DFT results

gaseous NHSiMe3⁺, singlet, rearranged, cation of: trimethylsilylaminyl radical by ωB97X-D3(BJ) => zero-point energy 3.543 eV
step with initial state CH* and final state C* + H* on Mo (110) by rev-vdW-DF2 => C-H distance in the transition state (breaking bond) 1.53 Å, magnitude of the transition state's imaginary frequency (rigid slab) 977 cm-1, net Bader charge on the adsorbate in the transition state -1.29 e, zero-point correction to the forward barrier -0.12 eV